We ran RPBE on r2SCAN+rVV10 geometries on one Cd atom on defect-free freestanding single-layer 1T-PtS2 (remark: the same calculation in r2SCAN+rVV10 missed its lab check; may not be converged) and found that its binding energy (at its deepest site, against the free atom, positive if bound) is -0.38 eV. When the Cu_Mo-B_i pair in Mo (space group #229) (cell with 108 lattice sites, defect–defect distance 3.51 Å, 2 bridging host atoms, B 6-fold coordinated to Mo) is calculated with r²SCAN (remark: not checked against measurements; the interaction reaches far, so further shells and periodic images may matter), the binding energy (positive if they attract) is 0.116 eV. When Sr single atom on freestanding 1H-MoS2 (monolayer) with a 21.8° tilt grain boundary of 5-7 dislocation cores and Mo-Mo bonds is calculated with HSE06+rVV10 on r2SCAN+rVV10 geometries (remark: the same calculation in r2SCAN+rVV10 missed its lab check), the binding energy (at its deepest site, against the free atom, positive if bound) is 5.14 eV, the energy relative to the free atom (at the transition state for passing through) is 1.77 eV, the energy relative to an adatom on the pristine sheet (at its deepest site) is -3.57 eV and the energy relative to an adatom on the pristine sheet (at the transition state for passing through) is 3.35 eV. When single C atom on free-standing 1H-MoS2 (monolayer), two S vacancies, one per face, at the shortest possible distance is calculated with r2SCAN+rVV10 (remark: barely checked against measurements), the binding energy (at its deepest site, against the free atom, positive if bound) is 8.00 eV. We ran HSE06+rVV10 on r2SCAN+rVV10 geometries on individual V atom on a free-standing 1H-MoSe2 monolayer in which O occupies one Se site of the upper Se plane (remark: the same calculation in r2SCAN+rVV10 missed its lab check; a lower state that displaces an atom of the sheet isn't counted) and found that its binding energy (at its deepest site, against the free atom, positive if bound) is 2.43 eV and its energy relative to an adatom on the pristine sheet (at its deepest site) is -0.83 eV. When the Mo-H pair (Mo on Ru's site and interstitial H) in Ru (space group P63/mmc) (96-site supercell, 3.31 Å apart, sharing 3 host neighbours, H beside 6 Ru) is calculated with PBEsol on rescaled r2SCAN geometries (remark: not checked against measurements), the binding energy (positive if they attract) is 0.021 eV. When the Ni-H pair (Ni on Cu's site and interstitial H) in Cu (space group Fm-3m) (108-site supercell) is calculated with r²SCAN (remark: not checked against measurements), the binding energy (of the most stable configuration found, positive if they attract) is 0.188 eV. We ran r2SCAN+rVV10 on V adatom on free-standing graphene with a F-passivated six-atom pore (one ring missing), one F on each of the 6 rim atoms (remark: this method missed its lab check; a lower state that displaces an atom of the sheet isn't counted) and found that its binding energy (at its deepest site, against the free atom, positive if bound) is 1.93 eV, its energy relative to bulk V (at its deepest site) is 2.98 eV and its energy relative to an adatom on the pristine sheet (at its deepest site) is -0.85 eV. We ran HSE06+rVV10 on r2SCAN+rVV10 geometries on one In atom on free-standing monolayer 1H-MoS2 with two S vacancies, one in each face and as close as they can be, at 6% biaxial tension (remark: the same calculation in r2SCAN+rVV10 missed its lab check) and found that its binding energy (at its deepest site, against the free atom, positive if bound) is 5.06 eV and its energy relative to an adatom on the pristine sheet (at its deepest site) is -2.49 eV. When one Si atom on free-standing graphene with a trivacancy is calculated with rev-vdW-DF2 on r2SCAN+rVV10 geometries (remark: barely checked against measurements), the binding energy (at its deepest site, against the free atom, positive if bound) is 7.69 eV and the energy relative to an adatom on the pristine sheet (at its deepest site) is -7.01 eV. We ran rev-vdW-DF2 on r2SCAN+rVV10 geometries on Ru single atom + V_S(top) in free-standing 1T-SnS2 monolayer (remark: the same calculation in r2SCAN+rVV10 missed its lab check; a lower state that displaces an atom of the sheet isn't counted) and found that its binding energy (at its deepest site, against the free atom, positive if bound) is 6.80 eV and its energy relative to an adatom on the pristine sheet (at its deepest site) is -1.22 eV. We ran HSE06+rVV10 on r2SCAN+rVV10 geometries on one Re atom on free-standing monolayer 1H-MoS2 with Re in place of one Mo (remark: the same calculation in r2SCAN+rVV10 missed its lab check; a lower state that displaces an atom of the sheet isn't counted) and found that its binding energy (at its deepest site, against the free atom, positive if bound) is 3.75 eV and its energy relative to an adatom on the pristine sheet (at its deepest site) is -2.43 eV. We ran PBEsol on rescaled r2SCAN geometries on the substitutional Ru-Ru pair on Al sites in Al (space group #225) (separated by 3.12 Å, their lattice sites by 2.82 Å, 4 host atoms adjacent to both, 108-site supercell) (remark: the same calculation in r2SCAN missed its lab check on indium's pairs in Cu and Ag; the interaction reaches far, so further shells and periodic images may matter; may not be converged with the k-mesh) and found that its binding energy (positive if they attract) is 0.084 eV. We ran RPBE on rescaled r2SCAN geometries on interstitial C paired with interstitial N in Co (space group #225) (108-site cell, pair separation 4.32 Å, no common host neighbours, C with 6 and N with 6 Co neighbours) (remark: not checked against measurements) and found that its binding energy (positive if they attract) is -0.035 eV. We ran r2SCAN+rVV10 on one S atom on free-standing graphene with a six-atom hole (one ring) (remark: barely checked against measurements) and found that its binding energy (at its deepest site, against the free atom, positive if bound) is 7.32 eV and its energy relative to an adatom on the pristine sheet (at its deepest site) is -6.75 eV. We ran HSE06+rVV10 on r2SCAN+rVV10 geometries on one Hf atom on free-standing monolayer 1T-HfSe2 with two Se vacancies, one in each face and as close as they can be (remark: the same calculation in r2SCAN+rVV10 missed its lab check; the empty opening is metastable) and found that its binding energy (at its deepest site, against the free atom, positive if bound) is 5.28 eV, its energy relative to the free atom (at the transition state for passing through) is -4.03 eV, its energy relative to an adatom on the pristine sheet (at its deepest site) is -0.79 eV and its energy relative to an adatom on the pristine sheet (at the transition state for passing through) is 0.46 eV. When a single N atom on freestanding graphene with a pore formed by removing one C₆ ring and replacing the 6 edge atoms with O is calculated with HSE06-D3(BJ) on r2SCAN+rVV10 geometries (remark: barely checked against measurements), the binding energy (at its deepest site, against the free atom, positive if bound) is 3.00 eV. When one O atom on suspended monolayer hexagonal BN with a 21.8° tilt boundary composed of pentagon and heptagon rings that has B–B bonds (relaxed defect asymmetric between its two sides, one designated the upper) is calculated with HSE06-D3(BJ) on r2SCAN+rVV10 geometries (remark: barely checked against measurements), the binding energy (at its deepest site, against the free atom, positive if bound) is 6.81 eV, the energy relative to ½ O2 (at its deepest site) is -4.13 eV and the energy relative to an adatom on the pristine sheet (at its deepest site) is -5.41 eV. We ran r²SCAN on the Si-O pair (Si on Ir's site and O off-centre on a vacant Ir site) in Ir (space group Fm-3m) (108-site supercell) (remark: this method missed its lab check on indium's pairs in Cu and Ag; may include binding to the vacancy beside O; the interaction reaches far, so further shells and periodic images may matter) and found that its binding energy (of the most stable configuration found, positive if they attract) is 1.339 eV. When lone niobium adatom on suspended monolayer 1H-MoTe2 with a molybdenum monovacancy is calculated with RPBE on r2SCAN+rVV10 geometries (remark: the same calculation in r2SCAN+rVV10 missed its lab check), the binding energy (at its deepest site, against the free atom, positive if bound) is 10.50 eV, the energy relative to the free atom (at the transition state for passing through) is -3.46 eV, the energy relative to an adatom on the pristine sheet (at its deepest site) is -8.80 eV and the energy relative to an adatom on the pristine sheet (at the transition state for passing through) is -1.76 eV. When Zn adatom on free-standing 1L 1H-WSe2 with a WSe6 nanopore (one W and all six Se bonded to it absent) is calculated with RPBE on r2SCAN+rVV10 geometries (remark: the same calculation in r2SCAN+rVV10 missed its lab check; the empty opening is metastable), the binding energy (at its deepest site, against the free atom, positive if bound) is 2.63 eV and the energy relative to an adatom on the pristine sheet (at its deepest site) is -2.75 eV. We ran rev-vdW-DF2 on r2SCAN+rVV10 geometries on one S atom on free-standing monolayer 1H-MoS2 with O in place of one S of the upper face (remark: barely checked against measurements; a lower state that displaces an atom of the sheet isn't counted) and found that its binding energy (at its deepest site, against the free atom, positive if bound) is 2.11 eV and its energy relative to an adatom on the pristine sheet (at its deepest site) is 0.02 eV. We ran r2SCAN+rVV10 on one In atom on free-standing pristine monolayer h-BN, at 4% biaxial tension (remark: this method missed its lab check) and found that its binding energy (at its deepest site, against the free atom, positive if bound) is 0.35 eV, its energy relative to the free atom (at the transition state for passing through) is 7.43 eV, its energy relative to bulk In (at its deepest site) is 2.29 eV and its energy relative to bulk In (at the transition state for passing through) is 10.07 eV. When individual Mg atom on a free-standing 1H-MoSe2 monolayer in which O occupies one Se site of the upper Se plane is calculated with r2SCAN+rVV10 (remark: this method missed its lab check), the binding energy (at its deepest site, against the free atom, positive if bound) is 1.21 eV, the energy relative to the free atom (at the transition state for passing through) is 2.62 eV, the energy relative to bulk Mg (at its deepest site) is 0.61 eV, the energy relative to bulk Mg (at the transition state for passing through) is 4.43 eV, the energy relative to an adatom on the pristine sheet (at its deepest site) is -0.78 eV and the energy relative to an adatom on the pristine sheet (at the transition state for passing through) is 3.05 eV. When the Mn_Cu-F_i pair in Cu-Al compound CuAl2 (space group #140) (θ-phase, 96 lattice sites per supercell, pair distance 4.59 Å, sharing no host neighbours, F sitting next to 2 Al atoms) is calculated with RPBE on rescaled r2SCAN geometries (remark: not checked against measurements; the functionals find different magnetic states), the binding energy (positive if they attract) is -0.017 eV. We ran HSE06+rVV10 on r2SCAN+rVV10 geometries on one Ca atom on a free-standing trigonal-prismatic (1H) WSe2 monolayer with two adjacent Se top-bottom pairs missing (remark: the same calculation in r2SCAN+rVV10 missed its lab check) and found that its binding energy (at its deepest site, against the free atom, positive if bound) is 3.84 eV and its energy relative to an adatom on the pristine sheet (at its deepest site) is -3.09 eV. We ran r²SCAN on the substitutional Cu-Cu pair on Ru sites in Ru-Al compound RuAl (space group #221) (CsCl-type structure, 108-site supercell) (remark: not checked against measurements) and found that its binding energy (of the most stable configuration found, positive if they attract) is -0.011 eV. When h-BN monolayer (free-standing) with a four-atom hole from one N and its three neighbours, 6 rim atoms swapped for O, plus one B atom is calculated with RPBE-D3(0) on r2SCAN+rVV10 geometries (remark: barely checked against measurements), the binding energy (at its deepest site, against the free atom, positive if bound) is 2.45 eV and the energy relative to an adatom on the pristine sheet (at its deepest site) is -1.88 eV. We ran HSE06+rVV10 on r2SCAN+rVV10 geometries on an isolated Re atom on suspended graphene with a 555-777 reconstructed double vacancy (remark: the same calculation in r2SCAN+rVV10 missed its lab check) and found that its binding energy (at its deepest site, against the free atom, positive if bound) is 1.66 eV, its energy relative to the free atom (at the transition state for passing through) is 0.11 eV, its energy relative to an adatom on the pristine sheet (at its deepest site) is -1.65 eV and its energy relative to an adatom on the pristine sheet (at the transition state for passing through) is 0.11 eV. We ran r2SCAN+rVV10 on single In atom on freestanding 1T-SnS2 monolayer with two S vacancies at nearest sites on opposite faces (remark: this method missed its lab check; a lower state that displaces an atom of the sheet isn't counted) and found that its binding energy (at its deepest site, against the free atom, positive if bound) is 2.36 eV, its energy relative to bulk In (at its deepest site) is 0.28 eV and its energy relative to an adatom on the pristine sheet (at its deepest site) is -0.08 eV. When the Ti_Al–O_Ni pair with O off-center in Ni-Al compound NiAl (space group #221) (isostructural with CsCl, 108 sites per supercell, pair at 3.24 Å with a nominal site separation of 2.48 Å, coordination shells sharing no host atoms, 4 aluminum and 1 nickel atoms around the oxygen) is calculated with r²SCAN (remark: not checked against measurements; may include binding to the vacancy beside O), the binding energy (positive if they attract) is -0.167 eV. We ran r2SCAN+rVV10 on one In adatom on free-standing graphene with an isolated C vacancy at a biaxial tensile strain of 4% (remark: this method missed its lab check) and found that its binding energy (at its deepest site, against the free atom, positive if bound) is 3.06 eV, its energy relative to the free atom (at the transition state for passing through) is -1.68 eV, its energy relative to bulk In (at its deepest site) is -0.42 eV, its energy relative to bulk In (at the transition state for passing through) is 0.96 eV, its energy relative to an adatom on the pristine sheet (at its deepest site) is -1.76 eV and its energy relative to an adatom on the pristine sheet (at the transition state for passing through) is -0.38 eV.